Within r²SCAN+rVV10, VNbO5 in P4/nmm (+0.75% uniaxial strain along [100]) is found to have a directional harmonic mean hole mass ⟨1/m_h*⟩⁻¹ of 2.168 m_0. MgGeIn2O5 in P3m1 was studied in r²SCAN+rVV10 (remark: doubtful), where its directional harmonic mean hole mass ⟨1/m_h*⟩⁻¹ equals 2.344 m_0. Kr in P63/mmc (+2% uniaxial strain along [1-100], other dimensions held) was studied in r²SCAN (remark: doubtful), where its directional harmonic mean hole mass ⟨1/m_h*⟩⁻¹ equals 3.274 m_0. CdZnTe2 in P-4m2 (+3% uniaxial strain along [110]) was studied in LDA, where its directional harmonic mean hole mass ⟨1/m_h*⟩⁻¹ equals 0.134 m_0. Nb3TeI7 in P3m1 (+1.6% uniaxial strain along [11-20]) was studied in r²SCAN+D3(BJ) (remark: doubtful), where its directional harmonic mean hole mass ⟨1/m_h*⟩⁻¹ equals 2.050 m_0. Within PBEsol, K3TeF in Pm-3m is found to have a directional harmonic mean hole mass ⟨1/m_h*⟩⁻¹ of 0.653 m_0, a G_H of 15.17 GPa, a Young's modulus (Voigt–Reuss–Hill average) of 37.23 GPa, a second-order elastic constant C11 of 46.13 GPa and a second-order elastic constant C12 of 11.01 GPa. Sn2Be2P3Sb in C2 was studied in r²SCAN+SOC, where its directional harmonic mean hole mass ⟨1/m_h*⟩⁻¹ equals 0.179 m_0. Sr3BaSeTe3 in Amm2 (-1% biaxial strain in the (010) plane) was studied in r²SCAN, where its directional harmonic mean hole mass ⟨1/m_h*⟩⁻¹ equals 0.450 m_0, its strain energy equals 2.349 meV per atom and its mean in-plane stress σ_∥ (positive = tensile) equals -0.988 GPa. Within r²SCAN+D3(BJ), C2HgN2Se2 in C2/m (at 2 GPa) is found to have a directional harmonic mean hole mass ⟨1/m_h*⟩⁻¹ of 0.821 m_0. RbLiPbF6 in P312 was studied in HSE06 (remark: doubtful), where its directional harmonic mean hole mass ⟨1/m_h*⟩⁻¹ equals 6.095 m_0. B2PAs in R3m (+1.2% biaxial strain in the (10-10) plane) was studied in r²SCAN-L, where its directional harmonic mean hole mass ⟨1/m_h*⟩⁻¹ equals 0.261 m_0, its strain energy equals 4.113 meV per atom and its mean in-plane stress σ_∥ (positive = tensile) equals 4.439 GPa. CTe2 in Pbcn (-1.6% biaxial strain in the (001) plane) was studied in r²SCAN+D3(BJ), where its directional harmonic mean hole mass ⟨1/m_h*⟩⁻¹ equals 0.347 m_0, its strain energy equals 0.826 meV per atom and its mean in-plane stress σ_∥ (positive = tensile) equals -0.245 GPa.